{"formula": "AgBO2", "sg": "Cc", "xc": "DFT-r2SCAN", "effective mass mn* for electrons 37° away from the a axis [m_0]": 0.64, "electron effective mass me* along the b direction [m_0]": 0.85, "electron effective mass at 37° from the normal to the ab plane [m_0]": 1.3}